Compound, Space group, Case, Method, Remark, γ_surf [J m-2], experiment
HfN, P63/mmc, "(10-10) surface, 8.1 Å film", CHGNet 0.3.0 (machine-learned potential), -, 1.03, -
tetragonal TlInSe2, I4/mcm, "(101) surface, 5.2 Å film", DFT-PBEsol, -, 0.24, -
MnP-type chromium phosphide, -, "(010) surface plane, 9.1 Å thick", DFT (r2SCAN), doubtful, 2.24, -
TiMoSi2, "Pmn2_1, orthorhombic", "(100) surface plane, 4.0 Å thick", PET-MAD-S 1.6 (machine-learned potential), -, 1.98, -
RuIr, "P-6m2, hexagonal", "(11-20) surface plane, 8.1 Å thick", PET-OMat-S (machine-learned potential), -, 3.10, -
ordered Hf0.5Zr0.5N, "I4_1/amd, tetragonal", "(001) surface plane, 6.8 Å thick", DFT-PBE, -, 1.41, -
La3LuO6, "Cm, monoclinic", "(010) surface plane, 3.8 Å thick", SevenNet-l3i5 (machine-learned potential), -, 0.69, -
Ti3Nb2N5, "Immm, orthorhombic", "(001) surface plane, 15.2 Å thick", DFT-PBEsol, -, 2.79, -
ordered Hf0.5Ti0.5WO4, "Cmmm, orthorhombic", "(010) surface plane, 3.4 Å thick", DFT-PBE, doubtful: it includes the strain energy of another functional's geometry, 1.18, -
Sc2AlAs3, "Immm, orthorhombic", "(001) surface plane, 17.2 Å thick", DFT-PBE, -, 1.09, -
B2 NiAl, Pm-3m, "(110) surface, 6.1 Å film", DFT (LDA), doubtful: it includes the strain energy of another functional's geometry, 2.11, -
VMoN2, "P-6m2, hexagonal", "(11-20) surface plane, 5.6 Å thick", PET-MAD-S 1.6 (machine-learned potential), -, 2.88, -
Al3Ni, "Pm-3m, cubic", "(111) surface plane, 6.7 Å thick", MACE-MPA-0 (machine-learned potential), -, 0.71, -
dhcp aluminum, "P6_3/mmc, hexagonal", "(0001) surface plane, 7.0 Å thick", DFT-PBEsol, -, 0.93, Al (Fm-3m): mean surface energy 0.98 J/m²
NbReSi4, "C2/m, monoclinic", "(100) surface plane, 7.9 Å thick", DFT-PBE, -, 1.90, -
cesium tellurium iodide (Cs2TeI6), "Fm-3m, cubic", "(111) surface plane, 6.7 Å thick", DFT (r2SCAN), -, 0.07, -
h-magnesium oxide, "P6_3/mmc, hexagonal", "(0001) surface plane, 8.5 Å thick", DFT-PBE, -, 0.78, "MgO (Fm-3m): mean surface energy 1.04 J/m² (powder, heat of solution)"
α-cristobalite silica, -, "(100) surface plane, 7.6 Å thick", non-SCC DFTB (tight binding), -, 0.56, "SiO2 (amorphous): mean surface energy 0.259 J/m² (296 K, heat of solution)"
aluminum antimonide (AlSb), -, "(110) surface plane, 19.5 Å thick", DFT (r2SCAN), doubtful: it includes the strain energy of another functional's geometry, 0.66, -
CsBrF, I4/mmm, "(110) surface, 9.1 Å film", DFT (LDA), doubtful: it includes the strain energy of another functional's geometry, 0.17, -
wurtzite boron nitride, -, "(11-20) surface plane, 7.6 Å thick", DFT (LDA), doubtful: it includes the strain energy of another functional's geometry, 2.79, -
ZnSiN2, R-3m, "(11-20) surface, 7.1 Å film", DFT-PBEsol, -, 2.37, -
LaLuO3, P3m1, "(11-20) surface, 7.5 Å film", DFT-PBE, -, 0.94, -
CdZnSeTe, R3m, "(11-20) surface, 6.4 Å film", WC, doubtful: it includes the strain energy of another functional's geometry, 0.35, -